Simulation summary

Formula & Symmetry & System & Method & Remark & Result \\
\hline
all-amorphous Al$_{2}$O$_{3}$-on-InGaZn$_{4}$O$_{7}$ stack & - & O atom (bonded to 1 Al at 1.88 Å, 1 Ga at 1.90 Å and 2 Zn at 2.01 to 2.06 Å; 0.2 Å into the amorphous Al2O3 from the interface) in a stack & HSE06 ΔSCF & atoms' shifts narrowly missed their lab check; one small model of the interface; includes this model's interface dipole & core-level O 1s binding-energy shift (relative to the mean line inside the amorphous InGaZn4O7) 0.91 eV \\
CoSi2 & Fm-3m & Cl on Si's site & r²SCAN + defect scattering theory & not checked against measurements & residual resistivity in the dilute limit 8.58 μΩ cm per at.% \\
removal of one neutral hydrogen atom from a free, rearranged CuHF⁺ ion to leave CuF⁺ & - & - & ωB97M-V//ωB97X-D3(BJ) & not checked against measurements & dissociation energy at 0 K 5.15 eV \\
Al_5 adsorbed on F-covered α-cristobalite SiO$_{2}$(101) (4.9 F/nm²) & - & most favorable adsorption geometry found, cluster unreacted with the surface & r²SCAN+rVV10 & this method missed its lab check; rests on an intact structure that is metastable against reacting with the surface; the flat form isn't level & binding energy per atom against isolated adatoms (positive if bound) 1.69 eV; energy to detach one atom as an isolated adatom 2.55 eV; energy per atom relative to the bulk metal 1.81 eV; binding energy per atom against free atoms (positive if bound) 1.93 eV; energy to split into adsorbed clusters of 3 and 2 atoms 3.19 eV \\
a-InGaZnO$_{4}$ obtained at a quenching rate of 3 K ps⁻¹ & - & In atom (bonded to 6 O; 3.14 Å from the defect) at interstitial H (charge -1; as a hydroxyl; nearest metals Ga at 2.4 Å, Ga at 2.4 Å, In at 2.6 Å, In at 2.7 Å and In at 2.9 Å) & HSE06 on r²SCAN geometries & such values missed their lab check, which had only other elements; a learned potential made the glass; metals trap two of the electrons, and in HSE06 such forms are almost never as stable as charge +1 & quadrupole coupling C_Q of ¹¹⁵In 192 MHz \\
single Ga adatom on suspended monolayer 1H (trigonal prismatic) MoS$_{2}$ with one Mo site occupied by Nb & - & TS for passing through the sheet & r²SCAN+rVV10 & - & distance from the sheet's mid-plane 0.80 Å; Bader charge of Ga 0.79 e; Hirshfeld moment of Ga 0.06 μB; net spin moment 0 μB; shortest Ga-S distance 2.12 Å; shortest Ga-Mo distance 2.37 Å \\
YPd$_{2}$Si & #62 & r2SCAN-relaxed structure, c < b < a & r²SCAN + spin-orbit coupling & - & product ρλ of resistivity and mean free path (constant mean free path, along a) 31.7 ×10⁻¹⁶ Ω m²; product ρλ of resistivity and mean free path (constant mean free path, along b) 21.4 ×10⁻¹⁶ Ω m²; product ρλ of resistivity and mean free path (constant mean free path, along c) 49.0 ×10⁻¹⁶ Ω m²; product ρλ of resistivity and mean free path (constant mean free path, from the conductivity's mean over directions) 30.4 ×10⁻¹⁶ Ω m² \\
4H-silicon carbide & - & aluminum replacing silicon, 4H polytype, Si(h) site, q = -1, no phonon-carrier scattering, directionally averaged & r²SCAN + T-matrix and Boltzmann transport & this method missed its lab check on dopants that give free carriers; the defect's scattering is probably a little low & lattice thermal conductivity at 300 K (1e17 defects/cm³) 429 W/(m K); lattice thermal conductivity at 300 K (1e18 defects/cm³) 428 W/(m K); lattice thermal conductivity at 300 K (1e19 defects/cm³) 423 W/(m K); lattice thermal conductivity at 300 K (1e20 defects/cm³) 387 W/(m K); lattice thermal conductivity at 300 K (1e21 defects/cm³) 272 W/(m K) \\
surface reaction Ru(CH$_{2}$CHCH$_{2}$)$_{2}$(ads) + O(ads) → Ru(CH$_{2}$CHCH$_{2}$)(CH$_{2}$CHCH)(ads) + OH(ads) on Ru(0001) & - & - & RPBE//rev-vdW-DF2 & a lower path, on which other bonds change too, may exist; the barrier may be far too high, as the path may not begin at the reactant's lowest pose & activation barrier from the separately adsorbed reactants 1.44 eV \\
reaction Al(C2H5)2(Cp)* → Al(C2H5)(Cp)* + C2H5* on Al-terminated RuAl(100) & - & - & harmonic transition-state theory on optB88-vdW//rev-vdW-DF2 & the same calculation in rev-vdW-DF2 missed its lab check on barriers & log10 of the forward rate constant in s⁻¹ (200 °C) 4.3; log10 of the forward rate constant in s⁻¹ (300 °C) 5.8; log10 of the forward rate constant in s⁻¹ (400 °C) 6.9; log10 of the backward rate constant in s⁻¹ (300 °C, per site at unit coverages) 6.1; log10 of the reaction probability per collision from the gas (300 °C) 0.0 \\
amorphous Al$_{2}$O$_{3}$ with 7.2 OH/nm² & - & reaction O-H* + MoCl5 → O-MoCl4* + HCl at a full inhibitor layer of CF3COOH (bound by CF3COOH + OH* → C2O2F3* + H2O; 3.6 per nm²), surface cell area 1.11 nm² & rev-vdW-DF2//r²SCAN+rVV10 & not checked against measurements; one patch of a glass that a learned potential made; the slab has a lower form & transition-state energy (relative to the separated reactants) 1.52 eV; activation barrier (from the adsorbed state) 2.09 eV; shift of the transition-state energy by the inhibitor (inhibited less uninhibited surface, each at its best site) 2.54 eV; reaction energy (from the separated reactants to the adsorbed products) 0.63 eV; reaction energy (from the separated reactants to the separated products) 0.68 eV \\
dissociation of aqueous C$_{3}$H$_{8}$NO$_{2}$⁺ into H⁺ and C$_{3}$H$_{7}$NO$_{2}$ & - & ligand, in any protonation state: L-alaninate & r²SCAN-D4/SMD//B3LYP-D4 with no outer waters and a literature proton hydration energy & the same calculation in ωB97M-V/SMD missed its lab check; the method's mean absolute error on like measurements is 3.4 log units & pKa at 25 °C 2.3 \\
step from cyclo[CH(O)CHCHCHCHCH]* and O* (initial state) to cyclo[CCHCHCH(O)CHCH]* and OH* (final state) on the Mo(110) facet & - & - & RPBE//rev-vdW-DF2 & - & activation barrier from the separately adsorbed reactants 1.76 eV \\
protonolysis reaction TiF$_{4}$(g) + HI(g) → TiF$_{3}$I(g) + HF(g) & - & - & ωB97X-D3(BJ) & - & Ti-I distance (new bond in the first product) 2.52 Å; Ti-I Mayer bond order (new bond in the first product) 1.19; Hirshfeld charge on the Ti in the first product 0.66 e; H-F distance (new bond in the second product) 0.93 Å; H-F Mayer bond order (new bond in the second product) 0.97 \\
gas-phase ion-pair formation e⁻ + Sn(CH2tBu)Cl3 → SnCl3⁻ + CH2tBu⁺ (rearranged) + e⁻ & - & - & ωB97M-V//ωB97X-D3(BJ) & not checked against measurements & thermochemical threshold energy at 0 K 5.19 eV \\
the gas-phase dissociative ionization e⁻ + V(NH2)3 → V(NH2)2 + NH2⁺ + 2 e⁻ & - & - & r²SCAN-D4//ωB97X-D3(BJ) & not checked against measurements & thermochemical threshold energy at 0 K 14.50 eV \\
an adlayer of CH3O on Si-terminated HfSi(210) (axes b < c < a) & - & 1.07 nm² cell & rev-vdW-DF2 & the surface itself rearranges; may be far too high, as forms that rebuild the surface were set aside & work function (15.0 per nm²) 2.31 eV; mean Bader charge per adsorbate (15.0 per nm²) -0.80 e \\
gaseous ClO3F⁺ & - & doublet, cation of: fluorotrioxochlorine & ωB97X-D3(BJ) & - & highest Hirshfeld spin population on one O atom 0.73; Hirshfeld spin population on the F atom -0.01 \\
elementary step TaI$_{4}$* + * → TaI$_{3}$* + I* on TaSi$_{2}$(10$\bar{1}$2) with Si termination & - & - & optB88-vdW//rev-vdW-DF2 & the same calculation in rev-vdW-DF2 missed its lab check & activation barrier from the adsorbed reactant 0.00 eV \\
AlN(0001), with NH2 on three in four of the top Al atoms and NH3 on the rest & - & Cl atom (bonded to Al of the surface; accepting 4 H bonds from N) of reacted Si2Cl6 (split into Cl5H2NSi2 (with NH2 from the slab, with no bond to the surface) and Cl (on Al)), coverage 1.00 per nm² & HSE06 ΔSCF on r²SCAN+rVV10 geometries & its lab check passed, but had no case like this; the slab has an unscreened polarization field; the slab's own field lowers the top's lines by roughly 0.55 eV against the substrate's; other products may be lower & core-level Cl 2p3/2 binding energy (from the vacuum level of the adsorbate-free surface, calibrated to one measured line) 202.91 eV \\
perovskite phase of SrZrO$_{3}$ & - & coherently strained (110) film, biaxial ε$_{∥}$ = 0%, P$\bar{1}$ symmetry, referred to pseudocubic axes with b ≥ a & DFT-LDA & not checked against measurements & lattice constant a 4.047 Å; lattice constant b 4.061 Å; lattice constant c 4.055 Å; volume per formula unit 66.65 Å³; mean bond angle at the anions that join octahedra 154.2 degrees; largest deviation of a cell angle from 90° 0.3 degrees \\
aluminum & #225 & hop of a host Al atom into an adjacent Al vacancy, 2.83 Å hop along (0, 0.5, 0.5) in fractional coordinates & r²SCAN + a wind-force scattering model & this method missed its lab check & electron-wind coefficient K, the wind's effective charge times the resistivity (negative if pushed along the electron flow) (current along the jump) -81 μΩ cm \\
adsorbate-free Si(001)-(2x1) & - & band of the Si-Sn stretch of SnH3 bonded to Si (mixed with the motion of the slab's own bonds; one mode per cell) at the reacting site after the step SnH4(g) → SnH3* + H* (at the two atoms of one dimer (bare Si and bare Si)), 2.4 nm² surface cell & r²SCAN+rVV10 & the product may have lower forms & mean length of the stretching bonds 2.569 Å; Cartesian force constant between the bond's two atoms (along the bond) 7.3 eV/Å² \\
ring-C5 adsorbed on Rh(211) & - & ring-C5: a ring of bare carbon atoms & optB88-vdW//rev-vdW-DF2 & the same calculation in rev-vdW-DF2 missed its lab check; the surface itself rearranges & formation energy (against CH4(g) and H2(g)) 9.12 eV \\